Calculated properties

When carbon on the oxygen site near the interface of a-SiO2 on a-InGaZnO4 (1.2 Å into the a-SiO2 from interface 1) is calculated with TASK (remark: one site in one model; includes a wider rearrangement of the stack; the same calculation in HSE06 missed its lab check), the (+2/-1) charge transition level above the a-InGaZnO4 VBM is 1.97 eV.